At the HSE level, Zn3FeTeSe3 (Pmm2) shows a calculated lowest direct bandgap of 2.37 eV.

At the r²SCAN level, moganite (SiO2) (C2/c) shows a density of 2.63 g/cm3, a decomposition energy (negative if stable) of -388 meV/atom and a cohesive energy per atom of 6.47 eV atom⁻¹. In the lab, SiO2 (hexagonal) shows a density of 2650 kg/m³ (298 K). In the lab, SiO2 (α-tridymite) shows a cohesive energy of 6.3675 eV per atom (0 K).

At the HSE level, Pb2LuSbO6 (R-3) shows a calculated bandgap of 4.01 eV.

According to r²SCAN, CaCo2P2 (I4/mmm) has an enthalpy of formation of -0.86 eV atom⁻¹.